bare Co(0001), ordered monolayer of the phosphonic acid C12H27O3P (R-PO(OH)2 → RPO3* + H2, R = dodecyl), 3.17 molecules per nm², 1 per cell
functional: BEEF-vdW on rev-vdW-DF2 geometries
remark: not checked against measurements; uncertain by about 0.2 μB
change in the ferromagnetic slab's spin magnetic moment on monolayer formation: 0.2 μB per molecule